With r²SCAN, we obtain for Gd(SeO3)Br (Pnma) a theoretical band gap of 4.22 eV.
Calculations on Ce2Cu5Zn2 (R-3m, No. 166) with r²SCAN yield a Ce 5d PDOS at EF (states/eV/Ce atom) of 1.11, a Ce 4f PDOS at EF (states/eV/Ce atom) of 1.20, a Cu 3d PDOS at EF (states/eV/Cu atom) of 0.12 and a Zn 3d PDOS at EF (states/eV/Zn atom) of 0.013.